{"compound": "wurtzite GaN", "space_group": "P63mc", "system": "Pt_i, charge +3, spin 1/2, about C1 symmetry, nucleus: Pt with 6 N at 2.05 to 2.40 Å and 4 Ga at 2.40 to 2.71 Å, part of the defect and with the most spin", "method": "hybrid DFT (HSE06)", "remark": "transition-metal guests' couplings missed their lab check; this charge is never the stable one; much of the isotropic part may be the PAW potential's error; the orbital term is left out, and may be large", "smallest-magnitude principal value of the ¹⁹⁵Pt hyperfine tensor [MHz]": -21.1, "intermediate-magnitude principal value of the ¹⁹⁵Pt hyperfine tensor [MHz]": -33.8, "largest-magnitude principal value of the ¹⁹⁵Pt hyperfine tensor [MHz]": 461, "core-polarisation contribution to the ¹⁹⁵Pt Fermi-contact hyperfine constant [MHz]": -968}